Calculated properties

XeF2 adsorbate on the clean (111) surface of iridium, coverage 0.98 per nm², reacted: split into Xe (on Ir) and 2 × F (on Ir), 2 Xe-F bonds opened | vdW-DF2 | shortest bond from adsorbate F to surface Ir: 1.99 Å